First-principles data

| Formula | Space group | Method | B0 [GPa] |
|---|---|---|---|
| SrMg2Pd2Sn2 | R-3m | r2SCAN | 60 |
| cubic Ca4As2Se | Fd-3m, cubic | r2SCAN+rVV10 | 38 |
| rhombohedral Ca3Pt7B2 | R-3m, rhombohedral | r2SCAN | 155 |
| alpha-CuAlCl4 | - | r2SCAN | 15 |
| triclinic C7H13O8N | P1, triclinic | r2SCAN+rVV10 | 23 |
| Y4N3 | I4/mmm | r2SCAN | 131 |
| Co2PS3 | P21 | r2SCAN | 135 |
| SrCaRhGa | R3m | r2SCAN+rVV10 | 32 |